Simulation summary

| Formula | Space group | System | Functional | Calculated band gap [eV] |
|---|---|---|---|---|
| trigonal Cd4SSeTe2 | P3m1 | [0001] axis strained uniaxially by +1% | hybrid DFT (HSE06) | 0.7 |